Simulation summary

1. CNC(CH2)NC on N-precovered Ru(0001) (3.9 N/nm²), A = 1.02 nm²: r2SCAN+rVV10//rev-vdW-DF2 (remark: the same calculation in rev-vdW-DF2 missed its lab check on clean surfaces; the layer rearranges into a higher form than its reference, and a lower one may exist; the search may have missed a lower arrangement of the layer) ΔE_f (vs. CH4(g), NH3(g), H2(g)) 7.07 eV, E_ads − E_ads(clean surface), positive if weaker 1.23 eV